Crystal, Space group, Case, Functional, Remark, Calculated minimum direct energy gap [eV]
Cu2S3SeSnZn, #1, [010] axis strained uniaxially by +2.4%, DFT-PBEsol, doubtful: the gap is so narrow that the bands may be crossed or inverted, 0.056